[DFT-r2SCAN] a Ga vacancy with added 2 H near the interface of amorphous SiO2 on amorphous InGaZnO4 (model 2), 2.4 Å into the amorphous InGaZnO4 from interface 1 (remark: one site in one model; a metastable level in HSE06; includes a wider rearrangement of the stack; the same calculation in HSE06 missed its lab check): 0/-1 CTL referenced to the VBM of amorphous InGaZnO4 = 0.16 eV
[TASK] H interstitial near the amorphous HfO2/amorphous InGaZnO4 interface, host a-HfO2, depth from interface 2: 3.7 Å, bonded neighbors: 1 O at q = +1, 2 Hf at q = -1 (remark: one site in one model; one charge is only metastable; its depth differs with its charge; the same calculation in HSE06 missed its lab check): +1/-1 CTL referenced to the VBM of amorphous InGaZnO4 = 3.08 eV
[DFT-r2SCAN] an O vacancy with added 2 H near the interface of amorphous Al2O3 on amorphous InGaZnO4, 1.2 Å into the amorphous Al2O3 from interface 1 (remark: one site in one model; one charge is only metastable; the passivant doesn't stay bonded at the defect; includes a wider rearrangement of the stack; its depth differs with its charge; the same calculation in HSE06 missed its lab check): +2/0 CTL referenced to the VBM of amorphous InGaZnO4 = 2.99 eV